Within DFT-PBEsol, HfRh2Ni (P4/mmm) is found to have a ΘD (elastic) of 405.8 K. monoclinic CsVOCl₄ (C2, monoclinic) was studied in r2SCAN+D3(BJ)-ATM, where its computed bandgap energy equals 1.47 eV. cubic InN (indium nitride) (F4̄3m, cubic) (-1.6% isotropic strain within the (001) plane) was studied in DFT-r2SCAN, where its theoretical density equals 6.907 g cm⁻³, its average nearest-neighbour interatomic distance equals 2.159 Å, its shortest N nearest-neighbour distance equals 2.159 Å, its longest N–neighbour distance in the first coordination sphere equals 2.159 Å and its out-of-plane strain ε⊥ for the (001) orientation equals 2.100 %. In experiments on unstrained InN (cubic, F-43m), the density is 6.97 g/cm³ (X-ray). Within DFT-PBEsol, Pt3Ni2Ag (P4/mmm) is found to have a total magnetic moment per atom of 0.37 μB/atom. Within SCAN+rVV10, tetragonal KLiMgTe₂ (potassium lithium magnesium telluride) (I4̄m2, tetragonal) is found to have a computed bandgap energy of 2.79 eV. Within HSE12s, orthorhombic GaB₂As₂Sb (Imm2, orthorhombic) is found to have a mean density of states in a window of roughly ±0.2 eV centred on EF of 0.038 states/eV per atom. trigonal MoBr₆ (molybdenum bromide) (P3̄1m, trigonal) (1.5 GPa) was studied in rVV10, where its V/N equals 27.2 Å³ per atom. MnFeNi (Imm2) was studied in DFT-PBEsol (remark: doubtful), where its V/N equals 10.6 Å³ per atom.